Compound, Space group, Theory, Result, observed
O′3-type Co2Na3SbO6, -, HSE06 hybrid DFT, calculated density 5.04 g/cc; signed distance to the hull of all other phases (positive above) -36 meV per atom, -
YB6, Pm-3m, GGA-PBEsol, calculated density 3.77 g/cc; signed distance to the hull of all other phases (positive above) 54 meV per atom; DOS at the Fermi level 0.12 per eV per atom, density = 3.72 g/cm³ (288 K)
Sn5Ba3, Cmcm, r2SCAN meta-GGA, calculated density 5.86 g/cc; signed distance to the hull of all other phases (positive above) 11 meV per atom; cohesive energy per atom 3.52 eV per atom; DOS at the Fermi level 0.46 per eV per atom, -
In4Rh2Sc5, Pbam, r2SCAN meta-GGA, calculated density 6.56 g/cc; signed distance to the hull of all other phases (positive above) -4 meV per atom; cohesive energy per atom 4.46 eV per atom; DOS at the Fermi level 0.45 per eV per atom, -
ErMnO3, Pnma, r²SCAN+U, calculated density 8.07 g/cc; signed distance to the hull of all other phases (positive above) 21 meV per atom, "ErMnO3 (hexagonal, P63cm): density = 7.282 g/cm³ (X-ray diffraction)"
InSe, I4/mmm, r²SCAN+rVV10, calculated density 6.54 g/cc; signed distance to the hull of all other phases (positive above) 39 meV per atom; cohesive energy per atom 3.29 eV per atom, InSe (phase not stated): density = 5.55 g/cm³
Pb4Zr3TiO12, Pm, r2SCAN meta-GGA, calculated density 7.84 g/cc; signed distance to the hull of all other phases (positive above) 29 meV per atom; cohesive energy per atom 6.00 eV per atom, -
In2Ga4O9, P-3c1, r²SCAN+rVV10, calculated density 6.85 g/cc; signed distance to the hull of all other phases (positive above) 44 meV per atom; cohesive energy per atom 4.90 eV per atom, -